r2SCAN+D3(BJ)+SOC run on Zr2Ta2Rh in I4/mmm, (110) surface, 4.7 Å slab finished: density of states within about 0.2 eV of the Fermi level = 1.233 states/eV per atom
LDA run on CaIrSn3 in I4mm, (100) surface, 7.1 Å slab (remark: doubtful: the cells may differ in a second way, such as a distortion that only some of them made, so their differences needn't come from the stated change) finished: density of states within about 0.2 eV of the Fermi level = 0.527 states/eV per atom
HSE run on MgNiSi in Pnma, (010) surface, 5.9 Å slab finished: density of states within about 0.2 eV of the Fermi level = 0.286 states/eV per atom
LDA run on VMo4 in C2/m, (100) surface, 6.3 Å slab finished: density of states within about 0.2 eV of the Fermi level = 0.951 states/eV per atom